Calculated properties

Within non-SCC DFTB (tight binding), SiO2 [P1] is found to have an energy difference ΔE with respect to the C2 phase of 0.00 meV per atom.